DFT results

DFT (r2SCAN) predicts that an H atom (neighbours Ga at 1.61 Å (which has 3 O), Zn at 1.95 Å (3 O); nearest O at 2.84 and 2.88 Å) at an O vacancy holding two H (charge +2; as one H on metal and a hydroxyl; the missing O was bonded to 2 Ga and 1 Zn; nearest metals Ga at 1.8 Å, Zn at 2.2 Å, Ga at 2.9 Å, Zn at 3.1 Å and Ga at 3.2 Å) in amorphous Ga-Zn-O with Ga:Zn = 1:1 (remark: such values missed their lab check, which had only other elements; a learned potential made the glass) has a ²H quadrupolar coupling constant (C_Q) of 0.074 MHz and an EFG asymmetry parameter η of 0.13.
r²SCAN on HSE06 geometries predicts that the Y$_\text{Al}$–Zr$_\text{Al}$ pair in aluminum nitride (charge -1, spin 1, about Cs symmetry, nucleus: Al with 4 N at 1.86 to 1.89 Å, 2.91 Å from the atom with the most spin, mean of 2 alike) (remark: sensitive to the k-mesh; the isotropic part lacks core polarization) has an a$_{iso}$(²⁷Al) of 2.55 MHz and a ²⁷Al dipolar hyperfine coupling b (A$_{∥}$ = a$_{iso}$ + 2b) of 0.93 MHz.
rev-vdW-DF2 predicts that the band of the rock of CH3 bonded to three Ru (2 modes per cell) at the reacting site before the step Me* → CH2* + H* (earlier: Me is adsorbed alone) on bare Ru(0001) surface (1.0 nm² cell) (remark: not checked against measurements) has an IR intensity per cell with the field normal to the surface of 0.0 km/mol.
DFT (r2SCAN) predicts that the C$_\text{O}$–Lu$_\text{Hf}$ pair in baddeleyite-type hafnium oxide (charge +3, on the O site with 3 Hf at 2.04 to 2.14 Å, atom: Lu with 6 O at 2.11 to 2.29 Å, part of the defect) has a Lu Bader charge q (ground state) of 2.19 e.